the aqueous reaction CH3C(O)OOH + H14OSi9 (SMILES O[Si]12[SiH2][SiH]3[SiH2][SiH]([SiH2][SiH]1[SiH2]3)[SiH2]2) → CH3COOH + H14O2Si9 (SMILES O[Si]12O[SiH]3[SiH2][SiH]([SiH2][SiH]([SiH2]3)[SiH2]1)[SiH2]2) (undissociated solutes at 1 mol L⁻¹ in pure water, no explicit solvent molecules) was studied in LC-ωPBE-D3(BJ)/SMD//B3LYP-D4 (remark: checked against only a few measurements), where its Gibbs free energy change for the reaction at 25 °C equals -502.8 kJ/mol.

Within detailed balance with unit sticking on rev-vdW-DF2, SiH2I2/NiSi(111) with mixed Ni/Si termination (remark: this method missed its lab check on binding energies; some starts fell apart, so it may be short-lived) is found to have a log10 of the desorption rate constant in s⁻¹ at 200 °C of 10.1, a log10 of the desorption rate constant in s⁻¹ at 300 °C of 11.2 and a log10 of the desorption rate constant in s⁻¹ at 400 °C of 11.9.

Within DFT (r2SCAN), O_i in a melt-quenched a-InGaZnO4 model, dT/dt = -270 K/ps during the quench (charge 0, as a peroxide ion, with O bonded to Ga at 1.98 Å, Ga at 2.12 Å, and O bonded to In at 2.09 Å, In at 2.22 Å) (remark: a learned potential made the glass) is found to have an O–O bond distance of 1.482 Å, a highest harmonic LVM wavenumber of the defect in a rigid host of 888 1/cm and an average Bader charge of those O atoms of -0.71 e.

Within DFT (r2SCAN), an In atom (bonded to 6 O; 3.91 Å from the defect) at an O vacancy holding two H (charge +2; as one H on metal and a hydroxyl; the missing O was bonded to 1 In and 2 Ga; nearest metals Ga at 1.7 Å, Ga at 2.2 Å, In at 2.4 Å, In at 3.2 Å and Ga at 3.4 Å) in amorphous ternary oxide containing indium and gallium in a mole ratio of 3 to 1 (remark: such values missed their lab check, which had only other elements; a learned potential made the glass; includes a lasting rearrangement of the glass) is found to have a C_Q(¹¹⁵In) of -175 MHz and an asymmetry parameter of the nuclear quadrupole interaction of 0.75.